Computed values

A complex of nitrogen incorporated on the oxygen sublattice and nitrogen incorporated on the oxygen sublattice in rutile GeO₂ (lowest-energy structure taken separately for each charge) was studied in DD-r2SCAN (remark: its two charges lie on unlike sites or axes; not checked against measurements), where its (+2/0) thermodynamic transition level above the valence band edge equals 1.72 eV, its pressure dependence of the (+2/0) level above E_V, d(E_T − E_V)/dP equals -22 meV/GPa and its pressure coefficient of E_C − ε(+2/0) equals 74 meV/GPa. Within r2SCAN ΔSCF on r2SCAN+rVV10 geometries, a C atom (bonded to 3 H and N; one of 6 alike) of intact adsorbed SiH(NMe2)3 on structurally distorted (100)-oriented cubic TaN with a bare surface (surface coverage 0.65 nm⁻²) (remark: its lab check passed, but had no case like this; the thin slab distorts; the surface is metastable, as it has a lower form; the slab is probably too thin, so it may be 0.4 eV off; the hole is probably overscreened in this small cell; a charge-transfer final state, so the main line may lie higher) is found to have an E_B(C 1s) (E_F = 0, calibrated to one experimental line) of 287.17 eV.